Computed values

| formula | case | theory | remark | result |
|---|---|---|---|---|
| reaction Ir(MeCp)(chd)* → Ir(cyclo[C(CH2)CHCHCHCH])(chd)* + H* on Ir(111) precovered with 7.4 O per nm² | 1.61 nm² cell, chd: 1,3-cyclohexadiene | rev-vdW-DF2 | the barrier may be too high, as the path starts above the reactants' lowest state | C-H distance in the transition state (breaking bond) 1.50 Å; magnitude of the transition state's imaginary frequency (rigid slab) 835 cm-1; net Bader charge on the adsorbate in the transition state 0.42 e; zero-point correction to the forward barrier -0.10 eV |
| the reaction CH3C(CH3)N* + O* → CH3C(CH2)N* + OH* on Mo(321) | - | rev-vdW-DF2 | - | C-H distance in the transition state (breaking bond) 1.40 Å; H-O distance in the transition state (forming bond) 1.22 Å; magnitude of the transition state's imaginary frequency (rigid slab) 1350 cm-1; net Bader charge on the adsorbate in the transition state -2.02 e; zero-point correction to the forward barrier -0.16 eV |
| c-[C(CH2CH3)(O)CHCHCHCHCH]* + O* → c-[C(CH2CH3)(O)CHCCHCHCH]* + OH* on Ru(0001) | - | rev-vdW-DF2 | - | C-H distance in the transition state (breaking bond) 1.56 Å; H-O distance in the transition state (forming bond) 1.17 Å; magnitude of the transition state's imaginary frequency (rigid slab) 1286 cm-1; net Bader charge on the adsorbate in the transition state -1.53 e; zero-point correction to the forward barrier -0.17 eV |
| the reaction Rh(cod)(Cp)* + O* → Rh(cyclo[CH2CH2CHCHCH2CHCHCH])(Cp)* + OH* on Rh(111) precovered with 5.1 O per nm² | 1.57 nm² cell, cod: 1,5-cyclooctadiene | rev-vdW-DF2 | - | C-H distance in the transition state (breaking bond) 1.56 Å; H-O distance in the transition state (forming bond) 1.09 Å; magnitude of the transition state's imaginary frequency (rigid slab) 514 cm-1; net Bader charge on the adsorbate in the transition state -0.04 e; zero-point correction to the forward barrier -0.16 eV |